DFT results

r2SCAN+rVV10 run on Tl2AcPuS4 (space group P2/m) finished: minimum Pu–S interatomic distance = 2.83 angstrom, minimum Ac–S interatomic distance = 2.96 angstrom, minimum Tl–S interatomic distance = 3.21 angstrom
r²SCAN run on ZrFe (space group Cmcm) finished: shortest Fe–Fe bond length = 2.45 angstrom, minimum Zr–Fe interatomic distance = 2.72 angstrom
r²SCAN run on MgAl5S8 (space group F-43m) finished: minimum Al–S interatomic distance = 2.32 angstrom, minimum Mg–S interatomic distance = 2.38 angstrom
r²SCAN run on K3Na2PuO6 (space group C2/m) finished: minimum Pu–O interatomic distance = 2.02 angstrom, minimum Na–O interatomic distance = 2.44 angstrom, minimum K–O interatomic distance = 2.62 angstrom
r²SCAN run on La2RuGa (space group P21/m) finished: minimum Ru–Ga interatomic distance = 2.64 angstrom, minimum La–Ru interatomic distance = 2.84 angstrom
r²SCAN run on Zr6NbPd5 (space group Immm) finished: minimum Zr–Pd interatomic distance = 2.82 angstrom, minimum Zr–Nb interatomic distance = 2.88 angstrom
r2SCAN+U run on Ca6Fe7V3O24 (space group I-43d) finished: minimum V–O interatomic distance = 1.72 angstrom, minimum Fe–O interatomic distance = 1.87 angstrom, minimum Ca–O interatomic distance = 2.36 angstrom
r²SCAN run on ordered Sr0.5Ca0.5Zn (space group Fm-3m) finished: minimum Ca–Zn interatomic distance = 3.27 angstrom, minimum Sr–Zn interatomic distance = 3.27 angstrom
r²SCAN run on BaRhPt2In4 (space group R-3m) finished: minimum Pt–In interatomic distance = 2.76 angstrom, minimum Rh–In interatomic distance = 2.80 angstrom, minimum Ba–In interatomic distance = 3.52 angstrom
r²SCAN run on BaAg2Zn (space group R-3m) finished: minimum Ag–Zn interatomic distance = 2.72 angstrom, minimum Ba–Ag interatomic distance = 3.34 angstrom
r2SCAN+U+rVV10 run on MgMnCl6 (space group C2) finished: minimum Mn–Cl interatomic distance = 2.29 angstrom, minimum Mg–Cl interatomic distance = 2.46 angstrom
r2SCAN+rVV10 run on Rb5US5 (space group C2/m) finished: minimum U–S interatomic distance = 2.58 angstrom, minimum Rb–S interatomic distance = 3.11 angstrom
r2SCAN+rVV10 run on Ag5BiCl12 (space group P-1) finished: minimum Ag–Cl interatomic distance = 2.46 angstrom, minimum Bi–Cl interatomic distance = 2.70 angstrom
r2SCAN+rVV10 run on FrLaS2 (space group R-3m) finished: minimum La–S interatomic distance = 2.92 angstrom, minimum Fr–S interatomic distance = 3.59 angstrom
r²SCAN run on PdPt2Au9 (space group P4/mmm) finished: shortest Au–Au bond length = 2.87 angstrom, minimum Pd–Au interatomic distance = 2.87 angstrom, minimum Pt–Au interatomic distance = 2.88 angstrom
r²SCAN run on UCoAl4 (space group P-62m) finished: minimum Co–Al interatomic distance = 2.33 angstrom, minimum U–Co interatomic distance = 2.77 angstrom
r²SCAN run on Sc4SnAsTe2 (space group P2/m) finished: minimum Sc–As interatomic distance = 2.76 angstrom, minimum Sc–Sn interatomic distance = 2.84 angstrom, minimum Sc–Te interatomic distance = 2.96 angstrom
r²SCAN run on MgPd4Ga2 (space group Cc) finished: minimum Pd–Ga interatomic distance = 2.47 angstrom, minimum Mg–Pd interatomic distance = 2.63 angstrom
r²SCAN run on BaRhIn4 (space group Pmma) finished: minimum Rh–In interatomic distance = 2.60 angstrom, minimum Ba–Rh interatomic distance = 3.41 angstrom
r2SCAN+rVV10 run on Ca2SiSe4 (space group Pnma) finished: minimum Si–Se interatomic distance = 2.26 angstrom, minimum Ca–Se interatomic distance = 2.89 angstrom
r²SCAN run on Ba3In9Sn2 (space group Immm) finished: shortest In–In bond length = 2.91 angstrom, minimum In–Sn interatomic distance = 3.02 angstrom, minimum Ba–In interatomic distance = 3.66 angstrom
r2SCAN+rVV10 run on CaI4 (space group P-1) finished: shortest I–I bond length = 2.84 angstrom, minimum Ca–I interatomic distance = 3.14 angstrom
r2SCAN+rVV10 run on AuSn2Sb (space group R3m) finished: minimum Au–Sn interatomic distance = 2.68 angstrom, minimum Sn–Sb interatomic distance = 2.84 angstrom
r2SCAN+U run on UCmO4 (space group R-3m) finished: minimum U–O interatomic distance = 2.14 angstrom, Cm–O nearest-neighbor distance = 2.44 angstrom